DFT results

Task: estimate the hybrid DFT (HSE06) result for W2TaN3 (space group P4/mmm, no. 123).
Answer: average DOS within approximately ±0.2 eV of the Fermi level 0.154 states/eV per atom, arithmetic mean of the Voigt and Reuss shear moduli 227.9 GPa, Young's modulus (Voigt–Reuss–Hill average) 565.4 GPa, C11 787.9 GPa, C12 130.2 GPa and C13 162.2 GPa

Q: What does DFT (LDA) give for Mo3VTa2 (space group P4/mmm, no. 123)?
A: The average DOS within approximately ±0.2 eV of the Fermi level is 0.698 states/eV per atom.

Q: What does DFT (LDA) give for CaZnAsN (space group P4/nmm)?
A: The average DOS within approximately ±0.2 eV of the Fermi level is 0.242 states/eV per atom.

Q: What does v2-sregTM give for dinickel boride (space group I4/mcm, no. 140) (+2% isotropic strain within the (001) plane)?
A: The average DOS within approximately ±0.2 eV of the Fermi level is 0.674 states/eV per atom.

Task: estimate the hybrid DFT (HSE06) result for InPd3 (space group Pm-3m, no. 221) ([110] axis strained by +1.6%, remaining dimensions unchanged).
Answer: average DOS within approximately ±0.2 eV of the Fermi level 0.480 states/eV per atom, average v_F 5.276 10⁵ m/s, strain energy 2.690 meV/atom and uniaxial stress σ (positive in tension) 3.243 GPa

Task: estimate the AM05 result for Pt2Co3Fe (space group P2/m, no. 10).
Answer: average DOS within approximately ±0.2 eV of the Fermi level 1.125 states/eV per atom, spin polarisation in the vicinity of the Fermi level -57.78 % and largest on-site spin moment 2.715 μ_B

Q: What does DFT (r2SCAN) give for Mo4GeC2Sb (space group P-6m2, no. 187) (lattice parameters set to Nb4GeC2Sb values)?
A: The average DOS within approximately ±0.2 eV of the Fermi level is 0.620 states/eV per atom.

Task: estimate the LDA (VWN) result for NbFe2Ni (space group P4/mmm) (at 2.5 GPa).
Answer: average DOS within approximately ±0.2 eV of the Fermi level 0.923 states/eV per atom, average v_F 2.914 10⁵ m/s, spin polarisation in the vicinity of the Fermi level -37.15 % and largest on-site spin moment 1.430 μ_B

Task: estimate the hybrid DFT (HSE06) result for SnTaMoSe6 (space group P3m1, no. 156).
Answer: average DOS within approximately ±0.2 eV of the Fermi level 0.268 states/eV per atom

Q: What does MS2 give for CoIrV (space group P6_3/mmc, no. 194) (+0.75% isotropic strain within the (0001) plane)?
A: The average DOS within approximately ±0.2 eV of the Fermi level is 0.655 states/eV per atom.

Task: estimate the rVV10 result for Sn2VS3Se3 (space group R3, no. 146) (under biaxial strain of +2.4% in the (0001) plane, other dimensions fixed).
Answer: average DOS within approximately ±0.2 eV of the Fermi level 0.314 states/eV per atom, strain energy 10.81 meV/atom and average in-plane stress (σ_xx + σ_yy)/2 (tensile > 0) 2.854 GPa

Q: What does DFT-PBEsol give for Al7Ru (space group P-1, no. 2)?
A: The average DOS within approximately ±0.2 eV of the Fermi level is 0.457 states/eV per atom, the arithmetic mean of the Voigt and Reuss shear moduli is 43.68 GPa, the Young's modulus (Voigt–Reuss–Hill average) is 116.3 GPa, the Poisson's ratio from the Hill-averaged bulk and shear moduli is 0.331, the v_L (polycrystal) is 6.587 km/s and the v_t (polycrystal) is 3.309 km/s.

Q: What does DFT (r2SCAN) give for Nb5Ag (space group P4/mmm) (on the lattice of Nb5Cu)?
A: The average DOS within approximately ±0.2 eV of the Fermi level is 0.891 states/eV per atom.

Q: What does rVV10+SOC give for Sn3S5Se (space group P3m1, no. 156)?
A: The average DOS within approximately ±0.2 eV of the Fermi level is 0.077 states/eV per atom.

Task: estimate the WC result for SrPt3Al2 (space group P6/mmm) (on the lattice of LaPt3Al2).
Answer: average DOS within approximately ±0.2 eV of the Fermi level 0.280 states/eV per atom

Task: estimate the DFT (LDA) result for Ge2SSe3 (space group Pm).
Answer: average DOS within approximately ±0.2 eV of the Fermi level 0.280 states/eV per atom

Q: What does DFT (LDA) give for CoNiGeSi3 (space group R3m)?
A: The average DOS within approximately ±0.2 eV of the Fermi level is 0.193 states/eV per atom.

Task: estimate the vdW-DF-C09 result for AuSr (space group R-3m, no. 166).
Answer: average DOS within approximately ±0.2 eV of the Fermi level 0.455 states/eV per atom, average v_F 6.363 10⁵ m/s, arithmetic mean of the Voigt and Reuss shear moduli 8.17 GPa, Young's modulus (Voigt–Reuss–Hill average) 22.44 GPa, C11 75.92 GPa and C12 53.34 GPa

Task: estimate the SG4 result for CuAg2W (space group P4/mmm, no. 123).
Answer: average DOS within approximately ±0.2 eV of the Fermi level 0.587 states/eV per atom

Q: What does DFT (r2SCAN) give for vanadium diboride (space group R-3m, no. 166) ([0001] axis strained by +1.6%, remaining dimensions unchanged)?
A: The average DOS within approximately ±0.2 eV of the Fermi level is 0.193 states/eV per atom, the strain energy is 3.995 meV/atom and the uniaxial stress σ (positive in tension) is 9.213 GPa.

Q: What does DFT-PBEsol give for Nb3WC4 (space group P-6m2, no. 187)?
A: The average DOS within approximately ±0.2 eV of the Fermi level is 0.718 states/eV per atom.

Task: estimate the DFT-PBEsol result for Ti2Cd (space group P63/mmc).
Answer: average DOS within approximately ±0.2 eV of the Fermi level 1.389 states/eV per atom, spin polarisation in the vicinity of the Fermi level -22.85 % and largest on-site spin moment 0.736 μ_B

Task: estimate the DFT-PBEsol result for Co4Al3Ge (space group P4/mmm).
Answer: average DOS within approximately ±0.2 eV of the Fermi level 0.526 states/eV per atom, spin polarisation in the vicinity of the Fermi level 32.20 % and largest on-site spin moment 0.537 μ_B

Q: What does LDA (VWN) give for ZnCuNi2 (space group C2/m, no. 12) (lattice parameters set to Ir2CuZn values)?
A: The average DOS within approximately ±0.2 eV of the Fermi level is 0.879 states/eV per atom, the average v_F is 3.390 10⁵ m/s and the largest on-site spin moment is 0.000 μ_B.